Calculated properties

## amorphous SiO2 with 4.1 OH/nm², band of the Hf-O stretch of OH bonded to Hf (mixed with the motion of the slab's own bonds; the higher in wavenumber of 2 such; one mode per cell) at the reacting site before the step O-H* + O-Hf(OH)3* → (O)2Hf(OH)2* + H2O (earlier: HfCl4 binds at O-H and loses Cl as HCl, then H2O replaces the grafted group's Cl with OH, releasing HCl (three times)), 1.5 nm² per periodic cell
PBEsol results
remark: such values missed their lab check in r2SCAN+rVV10; one small patch, and a learned potential made the glass; less sure, as it couples to atoms that were held
harmonic wavenumber: 699 cm-1